1. BeCa3N2O (space group P4/mmm, #123): rSCAN calculated electronic band gap 1.7 eV
2. InMgRbF4 (space group I4mm, #107): SevenNet-l3i5 (machine-learned potential) average volume per atom 17 A^3/atom
3. WAs2 (space group C2/m), +1% biaxial strain in the (001) plane: CHGNet 0.3.0 (machine-learned potential) (remark: without LO-TO splitting) highest Γ-point phonon frequency 200 1/cm
4. ZrScGe2As2 (space group P4mm, #99): MACE-MPA-0 (machine-learned potential) bulk modulus 82 GPa
5. Sr4PBiO (space group I4mm): r²SCAN electron band mass 0.27 mₑ
6. Nb4SiC2Sb (space group P-6m2, #187): r²SCAN bulk resistivity at room temperature 40 μΩ-cm
7. BaSbAsO6 (space group P312), at 16 GPa: GGA-PBEsol lowest q = 0 optical phonon frequency ν_opt (minus sign if imaginary) 95.84 1/cm
8. Ta2CoAl3 (space group R-3m): EAM (force field) (remark: doubtful: it relaxed to a cell whose proportions differ from the given one's by over 8%) shear modulus (VRH average) 36.53 GPa, Young's modulus (Voigt–Reuss–Hill average) 99.96 GPa, C11 169.3 GPa, C12 99.47 GPa, C13 100.8 GPa, C33 201.1 GPa
9. VPtS3Te (space group P3m1): HSE magnetization M 0.2 Bohr magnetons per atom
10. MoZr3CN3 (space group Amm2, #38): rMS-RPBEl (remark: doubtful: it includes the strain energy of another functional's geometry) E_f -1.1 eV per atom
11. ordered In0.6Al0.4As (space group I-4m2, #119): GGA-PBEsol (remark: without LO-TO splitting) highest Γ-point phonon frequency 353 1/cm
12. AuCo3Ca2 (space group R-3m, #166): r2SCAN+rVV10 average volume per atom 17 A^3/atom